First-principles data

Calculations on 4H-SiC(0001) substrate with an Mo(110) contact and interstitial fluorine at their interface (1.22×10¹⁴/cm²) with DFT (r2SCAN) (remark: another sort of site lies lower; a lone dopant may differ; an idealized interface; this method failed its lab check on Si and Ge) yield an n-type SBH modulation by the interfacial dopant, relative to the undoped contact of -0.11 eV. Calculations on Sb_Si at the WSi2(110)/Si(001) interface (1.12×10¹⁴/cm²) with hybrid DFT (HSE06) (remark: a nearly equal site gives another shift; an idealized interface; the same calculation in r2SCAN failed its lab check) yield an n-type SBH modulation by the interfacial dopant, relative to the undoped contact of -0.20 eV. With DFT (r2SCAN), we obtain for Ge in place of Ga at the interface of Au(001) on GaAs(001) (0.78×10¹⁴ per cm²) (remark: an idealized interface; this method failed its lab check on Si and Ge) an n-type SBH modulation by the interfacial dopant, relative to the undoped contact of -0.06 eV. Calculations on H interstitial at the Pt(311)/GaN(10-10) interface (2.02×10¹⁴/cm²) with hybrid DFT (HSE06) (remark: a lone dopant may differ; an idealized interface; the same calculation in r2SCAN failed its lab check on Si and Ge) yield an n-type SBH modulation by the interfacial dopant, relative to the undoped contact of -0.13 eV. Calculations on CoSi2(001)/Si0.5Ge0.5(001) interface with interstitial H (1.62×10¹⁴/cm²) with hybrid DFT (HSE06) (remark: a nearly equal site gives another shift; an idealized interface; the same calculation in r2SCAN failed its lab check) yield an n-type SBH modulation by the interfacial dopant, relative to the undoped contact of 0.14 eV. With hybrid DFT (HSE06), we obtain for O interstitial at the TiSi(010)/Si(110) interface (1.59×10¹⁴/cm²) (remark: a nearly equal site gives another shift; an idealized interface; the same calculation in r2SCAN failed its lab check) an n-type SBH modulation by the interfacial dopant, relative to the undoped contact of 0.09 eV. With hybrid DFT (HSE06), we obtain for C_Si at the C49-TiSi2(021)/Si(110) interface (1.19×10¹⁴/cm²) (remark: an idealized interface; the same calculation in r2SCAN failed its lab check) an n-type SBH modulation by the interfacial dopant, relative to the undoped contact of 0.00 eV. Calculations on Al in place of Si at the interface of Ti5Si3(10-11) on Si(001) (1.69×10¹⁴ per cm²) with hybrid DFT (HSE06) (remark: another sort of site lies lower; a nearly equal site gives another shift; an idealized interface; the same calculation in r2SCAN failed its lab check) yield an n-type SBH modulation by the interfacial dopant, relative to the undoped contact of 0.47 eV. Calculations on Sn_Ge at the TiGe2(010)/Ge(001) interface (1.24×10¹⁴/cm²) with hybrid DFT (HSE06) (remark: an idealized interface; the same calculation in r2SCAN failed its lab check) yield an n-type SBH modulation by the interfacial dopant, relative to the undoped contact of 0.03 eV. With DFT (r2SCAN), we obtain for Sb_Si at the NiSi(212)/Si(001) interface (1.69×10¹⁴/cm²) (remark: a lone dopant may differ; an idealized interface; this method failed its lab check) an n-type SBH modulation by the interfacial dopant, relative to the undoped contact of -0.17 eV. With hybrid DFT (HSE06), we obtain for Si_Ge at the NiGe(212)/Ge(001) interface (1.55×10¹⁴/cm²) (remark: a coarse k-mesh; an idealized interface; the same calculation in r2SCAN failed its lab check) an n-type SBH modulation by the interfacial dopant, relative to the undoped contact of 0.02 eV. With DFT (r2SCAN), we obtain for Sb_Si at the MoSi2(110)/Si(111) interface (0.49×10¹⁴/cm²) (remark: an idealized interface; this method failed its lab check) an n-type SBH modulation by the interfacial dopant, relative to the undoped contact of -0.06 eV. With DFT (r2SCAN), we obtain for Au(001)/β-Ga2O3(100) interface with Hf on the Ga site (2.83×10¹⁴/cm²) (remark: the Fermi level reaches a band edge; a lone dopant may differ; an idealized interface; this method failed its lab check on Si and Ge) an n-type SBH modulation by the interfacial dopant, relative to the undoped contact of -0.16 eV. Calculations on Ge in place of Si at the interface of CoSi2(111) on Si(111), type A (1.95×10¹⁴ per cm²) with hybrid DFT (HSE06) (remark: an idealized interface; the same calculation in r2SCAN failed its lab check) yield an n-type SBH modulation by the interfacial dopant, relative to the undoped contact of 0.01 eV. With hybrid DFT (HSE06), we obtain for Se in place of Si at the interface of ScSi(010) on Si(001) (1.69×10¹⁴ per cm²) (remark: the Fermi level reaches a band edge; a lone dopant may differ; an idealized interface; the same calculation in r2SCAN failed its lab check) an n-type SBH modulation by the interfacial dopant, relative to the undoped contact of 0.08 eV. Calculations on C in place of P at the interface of Au(001) on InP(001) (1.43×10¹⁴ per cm²) with hybrid DFT (HSE06) (remark: a lone dopant may differ; an idealized interface; the same calculation in r2SCAN failed its lab check on Si and Ge) yield an n-type SBH modulation by the interfacial dopant, relative to the undoped contact of 0.25 eV. With hybrid DFT (HSE06), we obtain for Cl interstitial at the NiSi(100)/Si(111) interface (1.3×10¹⁴/cm²) (remark: another sort of site lies lower; a lone dopant may differ; an idealized interface; the same calculation in r2SCAN failed its lab check) an n-type SBH modulation by the interfacial dopant, relative to the undoped contact of 0.16 eV. Calculations on boron replacing silicon at the interface between TiN(111) and Si(111) (0.65×10¹⁴/cm²) with DFT (r2SCAN) (remark: an idealized interface; this method failed its lab check) yield an n-type SBH modulation by the interfacial dopant, relative to the undoped contact of 0.05 eV. With DFT (r2SCAN), we obtain for B_Si at the C49-TiSi2(021)/Si(110) interface (0.6×10¹⁴/cm²) (remark: an idealized interface; this method failed its lab check) an n-type SBH modulation by the interfacial dopant, relative to the undoped contact of 0.15 eV. With DFT (r2SCAN), we obtain for B_Si at the WSi2(110)/Si(111) interface (0.49×10¹⁴/cm²) (remark: an idealized interface; this method failed its lab check) an n-type SBH modulation by the interfacial dopant, relative to the undoped contact of 0.12 eV. Calculations on Ge_Si at the Er3Si5(11-21)/Si(001) interface (1.69×10¹⁴/cm²) with hybrid DFT (HSE06) (remark: a coarse k-mesh; an idealized interface; the same calculation in r2SCAN failed its lab check) yield an n-type SBH modulation by the interfacial dopant, relative to the undoped contact of 0.00 eV. With hybrid DFT (HSE06), we obtain for B in place of Si at the interface of Ti(0001) on 4H-SiC(0001) (3.05×10¹⁴ per cm²) (remark: a lone dopant may differ; an idealized interface; the same calculation in r2SCAN failed its lab check on Si and Ge) an n-type SBH modulation by the interfacial dopant, relative to the undoped contact of 0.03 eV. Calculations on Bi impurity on the Si site at the interface between C54-phase TiSi2(311) and Si(111) (0.43×10¹⁴/cm²) with DFT (r2SCAN) (remark: an idealized interface; this method failed its lab check) yield an n-type SBH modulation by the interfacial dopant, relative to the undoped contact of -0.02 eV. Calculations on C in place of N at the interface of TiN(111) on GaN(10-10) (0.76×10¹⁴ per cm²) with DFT (r2SCAN) (remark: an idealized interface; this method failed its lab check on Si and Ge) yield an n-type SBH modulation by the interfacial dopant, relative to the undoped contact of 0.03 eV. With DFT (r2SCAN), we obtain for substitutional Y on the Ti site at the C54-TiSi2(010)/Si(001) interface (0.67×10¹⁴/cm²) (remark: an idealized interface; this method failed its lab check) an n-type SBH modulation by the interfacial dopant, relative to the undoped contact of -0.03 eV. With DFT (r2SCAN), we obtain for aluminum replacing germanium at the interface between NiGe(001) and Ge(001) (1.03×10¹⁴/cm²) (remark: the Fermi level reaches a band edge; an idealized interface; this method failed its lab check) an n-type SBH modulation by the interfacial dopant, relative to the undoped contact of 0.00 eV. Calculations on S in place of C at the interface of Mo(110) on 4H-SiC(0001) (1.22×10¹⁴ per cm²) with hybrid DFT (HSE06) (remark: a lone dopant may differ; an idealized interface; the same calculation in r2SCAN failed its lab check on Si and Ge) yield an n-type SBH modulation by the interfacial dopant, relative to the undoped contact of -0.25 eV. With hybrid DFT (HSE06), we obtain for H as an interstitial at the interface of Pt(110) on β-Ga2O3(100) (1.89×10¹⁴ per cm²) (remark: a lone dopant may differ; an idealized interface; the same calculation in r2SCAN failed its lab check on Si and Ge) an n-type SBH modulation by the interfacial dopant, relative to the undoped contact of -0.34 eV. Calculations on B-doped type-A CoSi2/Si(111) interface (B on Si site) (0.65×10¹⁴/cm²) with DFT (r2SCAN) (remark: another sort of site lies lower; a nearly equal site gives another shift; the Fermi level reaches a band edge; an idealized interface; this method failed its lab check) yield an n-type SBH modulation by the interfacial dopant, relative to the undoped contact of 0.20 eV. Calculations on sulfur substituting for silicon at the Al(001)/Si(001) interface (1.69×10¹⁴/cm²) with hybrid DFT (HSE06) (remark: a lone dopant may differ; an idealized interface; the same calculation in r2SCAN failed its lab check) yield an n-type SBH modulation by the interfacial dopant, relative to the undoped contact of -0.48 eV. Calculations on antimony replacing silicon at the interface between NiSi2(001) and Si(001) (1.69×10¹⁴/cm²) with hybrid DFT (HSE06) (remark: the Fermi level reaches a band edge; an idealized interface; the same calculation in r2SCAN failed its lab check) yield an n-type SBH modulation by the interfacial dopant, relative to the undoped contact of -0.36 eV. Calculations on Zr_Mo at the Mo(110)/4H-SiC(0001) interface (1.22×10¹⁴/cm²) with hybrid DFT (HSE06) (remark: an idealized interface; the same calculation in r2SCAN failed its lab check on Si and Ge) yield an n-type SBH modulation by the interfacial dopant, relative to the undoped contact of 0.07 eV.